Simulation summary

* N<sub>2</sub>NbTi(11-20) (P-6m2), film 7.4 angstroms in thickness: PBE work function 3.9 eV
* MoSi<sub>6</sub>W<sub>2</sub>(100) (Fmmm), film 4.5 angstroms in thickness: WC work function 4.5 eV
* AgAu<sub>3</sub>(010) (C2/m), film 7.2 angstroms in thickness: PW91 work function 4.5 eV
* AsGePZn(11-20) (R3m), film 6.0 angstroms in thickness: PBE work function 5.2 eV
* Al<sub>3</sub>Ni(111) (Pm-3m), film 6.7 angstroms in thickness: r²SCAN+rVV10 work function 4.3 eV
* TaMoGe2Si2 (C2/m), (100) surface, 16.3 Å film: PBE work function 4.1 eV
* hafnium(IV) telluride (P-3m1), 2D sheet, 3-layer slab: r2SCAN work function 4.8 eV
* AuInSn(110) (C2/m), film 10.7 angstroms in thickness: PBE work function 4.1 eV
* Fe2SSe (P4mm), sheet, 3 layers: LDA (remark: doubtful) work function 4.5 eV
* MoP (P-6m2), (11-20) surface, 8.0 Å film: revPBE work function 4.5 eV
* MoW<sub>4</sub>(0001) (R-3m), film 18.2 angstroms in thickness: AM05 work function 3.7 eV
* CoIn(110) (Pm-3m), film 17.4 angstroms in thickness: PBEsol work function 4.7 eV
* HgS<sub>2</sub>Sn (R3m), 2D sheet, 3-layer slab: rev-vdW-DF2 (remark: doubtful) work function 6.5 eV
* alpha-tungsten silicide(001), film 11.7 angstroms in thickness: PBEsol work function 4.5 eV; vs experimental value: WSi2 (I4/mmm): work function 4.7 eV (approximate mid-value of reported values)
* WMo3 (R-3m), (0001) surface, 4.6 Å film: PBE (remark: doubtful) work function 3.9 eV
* titanium monosilicide, slab cut parallel to the (010) plane, approx. thickness 12 Å, Zr instead of the outermost Ti: PBE work function 2.8 eV
* Cu<sub>2</sub>Te<sub>2</sub>Tl(101) (I4/mmm), film 11.7 angstroms in thickness: PBE work function 4.9 eV
* LuN<sub>2</sub>Ti(110) (P4/mmm), film 6.7 angstroms in thickness: PBEsol work function 2.3 eV
* WC-type NbN (P-6m2), (11-20) surface, 8.8 Å film: PBEsol work function 4.1 eV; vs experimental value: NbN (phase not stated): work function 3.92 eV
* actinium, slab cut parallel to the (110) plane, thickness: approx. 10 Å: PBEsol work function 2.8 eV
* hexagonal close-packed technetium(10-10), film 9.4 angstroms in thickness: vdW-DF work function 4.1 eV; vs experimental value: Tc (P63/mmc): work function 4.58 eV (polycrystal)
* Mo<sub>5</sub>Nb(010) (Cmmm), film 13.3 angstroms in thickness: LDA work function 4.8 eV
* MoSi<sub>2</sub>Ti(010) (P-6m2), film 5.8 angstroms in thickness: PBEsol work function 3.8 eV
* Pt2Mo-type Ni<sub>2</sub>V(001) (Immm), film 15.0 angstroms in thickness: WC work function 4.5 eV
* Ag<sub>2</sub>In<sub>3</sub>(0001) (P-3m1), film 17.5 angstroms in thickness: r²SCAN+D4 work function 4.4 eV
* Cu<sub>5</sub>Zn<sub>2</sub>(11-20) (R-3m), film 6.6 angstroms in thickness: r2SCAN work function 4.3 eV
* Li<sub>2</sub>N<sub>4</sub>SbTa(010) (C2/m), film 7.7 angstroms in thickness: LDA work function 5.2 eV
* ε-Au<sub>3</sub>In(100), film 9.4 angstroms in thickness: r2SCAN work function 4.9 eV
* S<sub>3</sub>SeSn<sub>4</sub>Te<sub>4</sub>, 2D sheet: PBE work function 5.1 eV
* TiMoCo2Si2 (Pmn21), (100) surface, 5.4 Å film: revPBE work function 4.2 eV
* Ge<sub>2</sub>NiPd(100) (Pmn2<sub>1</sub>), film 7.0 angstroms in thickness: PBE work function 4.4 eV
* C<sub>2</sub>SiTa(10-10) (P6<sub>3</sub>mc), film 11.1 angstroms in thickness: PBE work function 4.0 eV